- rutile SnO$_2$ (P4$_2$/mnm, no. 136), Al-Al pair (AlSn–AlSn), charge 0, spin 1, about C1 symmetry, nucleus: Sn with 6 O at 2.06 to 2.10 Å, 3.54 Å from the atom with the most spin: r²SCAN on HSE06 geometries (remark: the isotropic part lacks core polarization) isotropic ¹¹⁹Sn hyperfine coupling a 28.4 MHz, axial ¹¹⁹Sn hyperfine coupling b (A∥ = a + 2b) -0.40 MHz
- Ta5 cluster adsorbed on clean ZrN(100), not reacted with the substrate: PBEsol (remark: the same calculation in r2SCAN+rVV10 missed its lab check) energy of the heaped or upright form less the flat-lying form -0.21 eV